{"formula": "zinc-blende CdO", "case": "electron carriers", "xc": "HSE06 + spin-orbit coupling", "Seebeck coefficient α for a doping density of 1e+18/cm³ at 600 K [μV K⁻¹]": -350, "Seebeck coefficient α for a doping density of 1e+19/cm³ at 600 K [μV K⁻¹]": -168, "Seebeck coefficient α for a doping density of 1e+20/cm³ at 600 K [μV K⁻¹]": -55}
{"formula": "tetragonal zircon BiVO4", "case": "p-type conduction", "xc": "HSE06 + spin-orbit coupling", "Seebeck coefficient α for a doping density of 1e+18/cm³ at 600 K [μV K⁻¹]": 647, "Seebeck coefficient α for a doping density of 1e+19/cm³ at 600 K [μV K⁻¹]": 450, "Seebeck coefficient α for a doping density of 1e+20/cm³ at 600 K [μV K⁻¹]": 258, "Seebeck coefficient α for a doping density of 1e+21/cm³ at 600 K [μV K⁻¹]": 105}
{"formula": "lanthanum bismuth oxide (La2Bi4O9)", "sg": "C2, no. 5", "case": "p-type conduction", "xc": "HSE06 + spin-orbit coupling", "Seebeck coefficient α for a doping density of 1e+18/cm³ at 600 K [μV K⁻¹]": 691, "Seebeck coefficient α for a doping density of 1e+19/cm³ at 600 K [μV K⁻¹]": 492, "Seebeck coefficient α for a doping density of 1e+20/cm³ at 600 K [μV K⁻¹]": 293, "Seebeck coefficient α for a doping density of 1e+21/cm³ at 600 K [μV K⁻¹]": 91}
{"formula": "BaSr3Ca2Mo2O12", "sg": "R3m, no. 160", "case": "electron carriers", "xc": "HSE06 + spin-orbit coupling", "Seebeck coefficient α for a doping density of 1e+18/cm³ at 600 K [μV K⁻¹]": -707, "Seebeck coefficient α for a doping density of 1e+19/cm³ at 600 K [μV K⁻¹]": -509, "Seebeck coefficient α for a doping density of 1e+20/cm³ at 600 K [μV K⁻¹]": -313, "Seebeck coefficient α for a doping density of 1e+21/cm³ at 600 K [μV K⁻¹]": -131}
{"formula": "strontium cadmium arsenide (SrCd2As2)", "sg": "P-3m1, no. 164", "case": "electron carriers", "xc": "HSE06 + spin-orbit coupling", "Seebeck coefficient α for a doping density of 1e+18/cm³ at 600 K [μV K⁻¹]": -311, "Seebeck coefficient α for a doping density of 1e+19/cm³ at 600 K [μV K⁻¹]": -164, "Seebeck coefficient α for a doping density of 1e+20/cm³ at 600 K [μV K⁻¹]": -84}
{"formula": "ordered Sn0.25Ge0.75O2", "sg": "Immm, no. 71", "case": "electron carriers", "xc": "HSE06 + spin-orbit coupling", "Seebeck coefficient α for a doping density of 1e+18/cm³ at 600 K [μV K⁻¹]": -409, "Seebeck coefficient α for a doping density of 1e+19/cm³ at 600 K [μV K⁻¹]": -218, "Seebeck coefficient α for a doping density of 1e+20/cm³ at 600 K [μV K⁻¹]": -73}
{"formula": "ordered Mg0.75Hg0.25Se", "sg": "P-43m, no. 215", "case": "electron carriers", "xc": "HSE06 + spin-orbit coupling", "Seebeck coefficient α for a doping density of 1e+18/cm³ at 600 K [μV K⁻¹]": -360, "Seebeck coefficient α for a doping density of 1e+19/cm³ at 600 K [μV K⁻¹]": -175, "Seebeck coefficient α for a doping density of 1e+20/cm³ at 600 K [μV K⁻¹]": -57}
{"formula": "TlVO3", "sg": "Pbcm", "case": "holes", "xc": "r2SCAN + spin-orbit coupling", "Seebeck coefficient α for a doping density of 1e+18/cm³ at 600 K [μV K⁻¹]": 779, "Seebeck coefficient α for a doping density of 1e+19/cm³ at 600 K [μV K⁻¹]": 581, "Seebeck coefficient α for a doping density of 1e+20/cm³ at 600 K [μV K⁻¹]": 383, "Seebeck coefficient α for a doping density of 1e+21/cm³ at 600 K [μV K⁻¹]": 187}
{"formula": "D024 HfPd3", "sg": "P63/mmc, no. 194", "case": "electron carriers", "xc": "HSE06 + spin-orbit coupling", "Seebeck coefficient α for a doping density of 1e+18/cm³ at 600 K [μV K⁻¹]": 3, "Seebeck coefficient α for a doping density of 1e+19/cm³ at 600 K [μV K⁻¹]": 3, "Seebeck coefficient α for a doping density of 1e+20/cm³ at 600 K [μV K⁻¹]": 3, "Seebeck coefficient α for a doping density of 1e+21/cm³ at 600 K [μV K⁻¹]": 4}
{"formula": "Ag2CdSnTe3S", "sg": "Cm, no. 8", "case": "p-type conduction", "xc": "HSE06 + spin-orbit coupling", "Seebeck coefficient α for a doping density of 1e+18/cm³ at 600 K [μV K⁻¹]": 532, "Seebeck coefficient α for a doping density of 1e+19/cm³ at 600 K [μV K⁻¹]": 348, "Seebeck coefficient α for a doping density of 1e+20/cm³ at 600 K [μV K⁻¹]": 191, "Seebeck coefficient α for a doping density of 1e+21/cm³ at 600 K [μV K⁻¹]": 92}
{"formula": "beta-CaB4O7", "case": "p-type conduction", "xc": "HSE06 + spin-orbit coupling", "Seebeck coefficient α for a doping density of 1e+18/cm³ at 600 K [μV K⁻¹]": 790, "Seebeck coefficient α for a doping density of 1e+19/cm³ at 600 K [μV K⁻¹]": 592, "Seebeck coefficient α for a doping density of 1e+20/cm³ at 600 K [μV K⁻¹]": 394, "Seebeck coefficient α for a doping density of 1e+21/cm³ at 600 K [μV K⁻¹]": 198}
{"formula": "calcium yttrium bismuth oxide (Ca2YBiO6)", "sg": "R3, no. 146", "case": "electron carriers", "xc": "r2SCAN + spin-orbit coupling", "Seebeck coefficient α for a doping density of 1e+18/cm³ at 600 K [μV K⁻¹]": -628, "Seebeck coefficient α for a doping density of 1e+19/cm³ at 600 K [μV K⁻¹]": -433, "Seebeck coefficient α for a doping density of 1e+20/cm³ at 600 K [μV K⁻¹]": -256, "Seebeck coefficient α for a doping density of 1e+21/cm³ at 600 K [μV K⁻¹]": -121}
{"formula": "elpasolite (K2NaAlF6)", "case": "p-type conduction", "xc": "HSE06 + spin-orbit coupling", "remark": "The holes are so heavy that they may hop rather than move in bands, which the calculation assumes", "Seebeck coefficient α for a doping density of 1e+18/cm³ at 600 K [μV K⁻¹]": 875, "Seebeck coefficient α for a doping density of 1e+19/cm³ at 600 K [μV K⁻¹]": 676, "Seebeck coefficient α for a doping density of 1e+20/cm³ at 600 K [μV K⁻¹]": 478, "Seebeck coefficient α for a doping density of 1e+21/cm³ at 600 K [μV K⁻¹]": 279}
{"formula": "Cs2Te3", "sg": "Cmc21", "case": "holes", "xc": "HSE06 + spin-orbit coupling", "Seebeck coefficient α for a doping density of 1e+18/cm³ at 600 K [μV K⁻¹]": 724, "Seebeck coefficient α for a doping density of 1e+19/cm³ at 600 K [μV K⁻¹]": 526, "Seebeck coefficient α for a doping density of 1e+20/cm³ at 600 K [μV K⁻¹]": 327, "Seebeck coefficient α for a doping density of 1e+21/cm³ at 600 K [μV K⁻¹]": 129}
{"formula": "P-Cu2WS4", "case": "p-type conduction", "xc": "HSE06 + spin-orbit coupling", "Seebeck coefficient α for a doping density of 1e+18/cm³ at 600 K [μV K⁻¹]": 706, "Seebeck coefficient α for a doping density of 1e+19/cm³ at 600 K [μV K⁻¹]": 508, "Seebeck coefficient α for a doping density of 1e+20/cm³ at 600 K [μV K⁻¹]": 314, "Seebeck coefficient α for a doping density of 1e+21/cm³ at 600 K [μV K⁻¹]": 142}
{"formula": "strontium phosphide (SrP)", "sg": "P-62m, no. 189", "case": "p-type conduction", "xc": "HSE06 + spin-orbit coupling", "Seebeck coefficient α for a doping density of 1e+18/cm³ at 600 K [μV K⁻¹]": 580, "Seebeck coefficient α for a doping density of 1e+19/cm³ at 600 K [μV K⁻¹]": 384, "Seebeck coefficient α for a doping density of 1e+20/cm³ at 600 K [μV K⁻¹]": 199, "Seebeck coefficient α for a doping density of 1e+21/cm³ at 600 K [μV K⁻¹]": 63}